First-principles data

HNEtMe adsorbed on Si0.5Ge0.5(100)-(2×1), with one H on each dimer atom (molecularly adsorbed at 0.82 per nm²) was studied in RPBE-D3//r²SCAN+rVV10 (remark: not checked against measurements; one random arrangement of the alloy), where its E_slab+ads − E_slab − E_ads,free equals -0.33 eV.

Within r²SCAN+rVV10 with HSE06 band edges, F on Se's site in monoclinic As2Se3 in P21/c (on the 4e site with 2 As neighbours at a mean 2.41 Å) (remark: this method missed its lab check) is found to have a max. stable charge state q of 1 e and a minimum stable charge state of -1 e.